SrGa2Se4 in Cccm / r2SCAN+rVV10 / elastic constant (C44): 15.4 GPa / elastic constant (C55): 20.3 GPa / elastic constant (C66): 25.6 GPa
C17H15NO4 in P1 / r2SCAN+rVV10 / elastic constant (C11): 18.3 GPa / elastic constant (C12): 9.3 GPa / elastic constant (C13): 11.7 GPa / elastic constant (C22): 25.0 GPa / elastic constant (C23): 13.1 GPa / elastic constant (C33): 16.3 GPa